First-principles data

| crystal | symmetry | case | method | remark | result |
|---|---|---|---|---|---|
| hexagonal lanthanum(III) oxide | - | Sc at the La position (Sc_La) | r2SCAN meta-GGA | this charge state isn't settled; may be far off, from a poor partition | net atomic charge of Sc from Bader analysis, defect charge state -2 2.00 e |
| Si(100)-(2×1):H with one H per dimer atom | - | reaction Si-H* + Mo(NMe2)4 → Si-NMe2* + MoH(NMe2)3 (Mo(NMe2)4 = tetrakis(dimethylamido)molybdenum), 1.18 nm² cell | ωB97M-V//r²SCAN+rVV10 | r2SCAN+rVV10 missed its lab check on barriers; from a constrained structure, not a true saddle | transition-state energy referenced to the reactants at infinite separation 0.57 eV |
| beta-trisilicon tetranitride | P63/m | Ta interstitial (Ta_i), charge +3, spin 1, about S6 symmetry, nucleus: Si with 4 N at 1.71 to 1.80 Å, 3.48 Å from the atom with the most spin, mean of 6 alike | r²SCAN on HSE06 geometries | - | spin density integrated over the atom's Voronoi cell 0.005 electrons |
| cubic Laves phase LaNi2 | - | r2SCAN structure | r2SCAN meta-GGA | - | ρ₀λ product (constant mean free path approximation) 15.8 ×10⁻¹⁶ Ω m² |
| HfCp2Me2 adsorbed on bare θ-TaN(0001), ending in Ta | - | coverage 1.12 per nm², intact | rev-vdW-DF2 | the same calculation in r2SCAN+rVV10 missed its lab check; partly dissociated, with a bond stretched by over 18%; the surface is metastable, as it has a lower form; at best metastable, as a reacted form is lower in r2SCAN+rVV10 | ΔE_ads (negative means binding) -2.52 eV |
| atomic O adsorbate on non-crystalline Ta2O5 with 4.7 OH per nm² | - | coverage 0.79 per nm² | r²SCAN+rVV10 | not checked against measurements; one small patch, and a learned potential made the glass; the surface is metastable, as it has a lower form; a bond of the surface opens | ΔE_ads (negative means binding) -2.19 eV; energy of adsorption from half an isolated O2 molecule 0.64 eV |
| InGaZnO4 with an amorphous structure | - | In atom (with a share of the trapped electrons; neighbours O at 2.11, 2.17 and 2.25 Å; nearest metal Zn at 2.56 Å; 3.93 Å from the defect) at interstitial H (charge -1; as a hydroxyl; nearest metals Ga at 2.3 Å, In at 2.4 Å, Ga at 2.4 Å, Ga at 2.6 Å and In at 3.0 Å) | r2SCAN meta-GGA | not checked against measurements; a learned potential made the glass; metals trap two of the electrons, and in HSE06 such forms are almost never as stable as charge +1; includes a lasting rearrangement of the glass; without the cell's charged background, about 0.2 eV higher per unit of positive charge; with the core hole its sign may differ | initial-state ΔBE(In 1s) vs. the In mean in the defect-free film 0.12 eV; initial-state In 1s core-level shift (CLS) from the same atom's binding energy in the pristine structure 0.09 eV |
| atomic C adlayer on Si/Ti-terminated Ti5Si3(0001) | - | 1.44 nm² cell | r²SCAN+rVV10//rev-vdW-DF2 | not checked against measurements; run without spin, with rev-vdW-DF2's change with spin added; the program warned about an electronic state | ΔEf per adsorbate at 0.7 nm^-2 vs. CH4(g) and H2(g), mean -1.35 eV |
| gas-phase dissociative ionization e⁻ + MoCpCl → MoCp⁺ + Cl + 2 e⁻ | - | - | B2GP-PLYP-D3(BJ)//ωB97X-D3(BJ) | not checked against measurements | thermochemical reaction threshold ΔE(0 K) 11.12 eV |
| pristine platinum (111) surface | - | one impact of a neutral 6.8 eV Xe atom, incident at 30° from the normal, on a line that passes 0.41 Å from Pt at the top and 0.81 Å from Pt 2.3 Å below the top, slab at 0 K | r²SCAN molecular dynamics | one trajectory, not a mean | maximum xenon penetration past the outermost surface atom (negative if short of it) -1.85 angstrom; minimum projectile–Pt distance along the trajectory 2.06 angstrom; highest recoil energy among the slab's platinum atoms 3.31 eV |
| amorphous-phase Si4O5N2 | - | reaction Si-N + NH3 → Si-NH2 + H-N of one molecule with one Si-N bond, at one 1.84 Å bond picked for a low transition state and for a low product, with the attacked Si bonded to 3 O and 1 N, and the leaving N to 3 Si at angles of 110° and 142° to the bond, before the molecule comes | r²SCAN+rVV10 | a learned potential made the glass | Bader charge on the attacked Si atom 3.19 e; QTAIM charge of the leaving N atom -2.26 e |
| [Fe(C3H5O3)(H2O)4]2+ in water | - | octahedral, sextet, ligand bound by 1 alcohol O and 1 carboxyl O, protonated at carboxyl O; ligand, in any protonation state: L-lactate | B3LYP-D4/C-PCM with no outer waters | - | oxygen–hydrogen bond length for the most positive hydrogen 0.973 angstrom; E_ZPE 480.3 kJ mol⁻¹; CN(Fe) 6 |
| slab model of the orthorhombic Pca21 Hf0.5Zr0.5O2 (100) surface (free-standing, 6 cation layers) | - | polar axis c, Hf and Zr in alternate planes, 2×1 cell, bare | one-shot HSE06 on r²SCAN+rVV10 orbitals and geometries | not checked against measurements; the k-mesh can miss a band edge | electron affinity of the P+ face measured from the bulk EC 2.83 eV; χ (bulk CBM, P⁻ surface) 3.55 eV |
| Zn substituting for one Ir atom at a depth of 3.5 Å in Si-terminated IrSi(011) | - | axes b < a < c | RPBE on rescaled rev-vdW-DF2 geometries | the same calculation in rev-vdW-DF2 missed its lab check on pure metals; a whole plane shifted sideways, so it may depend on the slab's size | E_sub (Zn replacing Ir, solid Zn and Ir as references) 0.93 eV |
| an O vacancy with added S near the interface of amorphous Al2O3 on amorphous InGaZnO4 | - | 0.4 Å into the amorphous Al2O3 from interface 2 | HSE06 hybrid DFT | one site in one model | total spin magnetisation in charge state +1 1 μB; nearest-neighbour distance of the S atom (S–Al), q = +1 2.335 angstrom; IAO charge on the sulfur atom (q = +1) -0.13 e; Hirshfeld spin moment of the O atom carrying the most spin, charge state +1 0.42 μB |
| gas-phase ligand exchange RhCp(CO)2 + AlH3 → RhH(CO)2 + AlH2Cp | - | - | ωB97X-D3(BJ) | - | ΔS‡ (298 K, 1 bar, singlet path, vs. separated reactants) -157.1 J/(mol K); vibrational zero-point component of Δ‡H on the singlet PES referenced to the separated reactants 7.3 kJ mol⁻¹ |
| tungsten silicide (WSi2) | I4/mmm | vacancy-mediated migration of Ta, on W's site, paired with a vacancy of W | optB86b-vdW on r²SCAN geometries | not checked against measurements; may not be converged with the cell's size; a structure wasn't relaxed in its final electronic state | vacancy–solute binding energy, positive for attraction 0.02 eV |
| isolated neutral P–Mo atom pair | - | lowest electronic state found, positive if the Mo end is positive | scalar-relativistic r²SCAN | - | dipole moment with the atoms 0.2 Å apart 1.48 D; dipole moment with the atoms 0.25 Å apart 0.49 D; dipole moment with the atoms 0.3 Å apart -0.40 D; dipole moment with the atoms 0.35 Å apart -1.11 D; dipole moment with the atoms 0.4 Å apart -0.38 D; dipole moment with the atoms 0.45 Å apart -0.24 D |
| splitting of SiHN(CH3)2* into co-products N(CH3)2* and SiH* on the (321) face of molybdenum | - | - | RPBE//rev-vdW-DF2 | not checked against measurements | ΔEr (each adsorbed species calculated separately) -0.80 eV |
| amorphous In-Ga-Zn-O (In:Ga:Zn = 2:1:1) | - | Zn atom (bonded to 4 O; 2.71 Å from the defect) at interstitial H (charge -1; as H on metal; nearest metals In at 1.8 Å, Ga at 2.6 Å, Zn at 2.7 Å, Zn at 2.7 Å and In at 2.7 Å) | r2SCAN meta-GGA | not checked against measurements; a learned potential made the glass; usually not the lowest form at this charge; includes a lasting rearrangement of the glass; without the cell's charged background, about 0.2 eV higher per unit of positive charge; with the core hole its sign may differ | initial-state ΔBE(Zn 1s) vs. the Zn mean in the defect-free film 0.03 eV; initial-state Zn 1s core-level shift (CLS) from the same atom's binding energy in the pristine structure -0.04 eV |
| gaseous TaCl3(NH2) | - | name: amidotrichlorotantalum | binary-encounter-Bethe (BEB) theory on Hartree-Fock orbitals with an ωB97M-V threshold | not checked against measurements; Hartree-Fock's electronic state may differ from DFT's | Maxwellian-averaged ionization rate coefficient at an electron temperature of 2 eV 4.8e-16 m³/s; Maxwellian-averaged ionization rate coefficient at an electron temperature of 3 eV 3.3e-15 m³/s; Maxwellian-averaged ionization rate coefficient at an electron temperature of 5 eV 2.1e-14 m³/s; Maxwellian-averaged ionization rate coefficient at an electron temperature of 10 eV 1.1e-13 m³/s |
| quartz (silicon(IV) oxide) | P3221 | complex formed by As at the Si position and an O vacancy (As_Si–V_O), charge 0, spin 1/2, about C1 symmetry, nucleus: O with 1 Si at 1.62 Å and 1 As at 1.78 Å, 3.91 Å from the atom with the most spin | PBEsol on HSE06 geometries | - | isotropic part of the ¹⁷O hyperfine tensor -16.6 MHz; anisotropic ¹⁷O hyperfine coupling constant b (A∥ = a + 2b) -3.17 MHz; ¹⁷O quadrupole coupling constant -6.54 MHz; spin density integrated over the atom's Voronoi cell 0.016 electrons |
| bare (-111) surface of monoclinic HfO2 | - | surface O atom (bonded to H and 2 Hf; 0.1 Å above the adsorbate-free surface's top heavy atom) beside reacted H2S (split into SH (on Hf) and H (on O)), coverage 0.76 per nm² | PBEsol ΔSCF on r²SCAN+rVV10 geometries | its lab check passed, but had no case like this; other products may be lower | O 1s core-electron binding energy (CEBE) from the adsorbate-free substrate's vacuum level on a scale anchored to one measured line 537.05 eV; ΔEB(O 1s) relative to the substrate line 1.40 eV |
| KNbO3(001) thin-film capacitor (polar tetragonal P4mm phase) with Co-terminated CoAl(001) electrodes at zero bias (short circuit) | - | 17 cation planes thick, ending in KO, CsCl-type CoAl strained to fit the film, abrupt single-domain model | r²SCAN+rVV10 | not checked against measurements | εzz at the film center (relative to bulk at the same in-plane lattice) -0.9 %; avg. out-of-plane polar cation–anion offset (bulk) 0.14 angstrom |